DFT results

When an atomically thin sheet of PdSnSe4 [C2/m, monoclinic] (layer count 2) is calculated with HISS, the ionization energy is 6.3 eV.
We ran DFT-PBEsol on the neutral O vacancy (Vac(O)) (site 1 of 5) in Y3VO7 [C222_1, orthorhombic] (44 atoms per supercell) and found that its net spin moment of the cell is 2 μB and its largest spin moment on one atom is 0.478 μB.
We ran DD-r2SCANH on Ag substituting for Zn in ZnC2O4 [P21/c] (1 in 4) and found that its computed gap between filled and empty levels is 3.807 eV, its net spin moment of the cell is 1 μB and its largest spin moment on one atom is 0.630 μB.
We ran DFT-r2SCAN on a Rb dopant on a Ba site (Rb(Ba)) in Ba2ThAg2Se5 [C2/m, monoclinic] (substitution level 1/6) (remark: doubtful) and found that its substitution energy is 2.9 eV.
When a thin film exposing the (100) face of BaRhPdSb2 (around 9 Å in thickness, indices relative to the ordered structure's axes, outermost Rh exchanged for Co) is calculated with DFT-HSE06, the computed band gap is 0.0 eV.
When V(001) surface [Pm-3n, cubic] (6.5 Å slab) is calculated with r2SCAN+D3(BJ)-ATM, the density of states within about 0.2 eV of the Fermi level is 1.456 states/eV per atom.
When Zr2TiPt2NiGe3 [Imm2, orthorhombic] is calculated with TM (remark: doubtful: it includes the strain energy of another functional's geometry), the energy of mixing from Ti3Pt2NiGe3 and Zr3Pt2NiGe3 in the Imm2 structure is 13.18 meV/atom.
When a neutral Ge vacancy (next to 4 Ge) in SnGe2C [P-6m2] (32-atom cell, from the pure elements) is calculated with r2SCAN+D3(BJ), the formation energy is 1.5 eV.
When the (100) surface of Ag2AlBSe4 [I-4] (11.5 Å film) is calculated with HSE03, the computed smallest direct gap is 1.405 eV.
We ran DFT-HSE06 on IrRhCoNi(11-20) surface [R3m, rhombohedral] (3.9 Å slab) and found that its computed band gap is 0.0 eV.
When an atomically thin sheet of Zr2SeTe3 [Pm, monoclinic] (1-layer) is calculated with r2SCAN+D3(BJ), the density of states within about 0.2 eV of the Fermi level is 0.180 states/eV per atom.
When a Co dopant on an Al site (Co(Al)) (next to 8 Al and 4 Ti) in HfGa2-type TiAl2 (substitution level 1/16) is calculated with DFT-PBEsol, the substitution energy is 0.3 eV.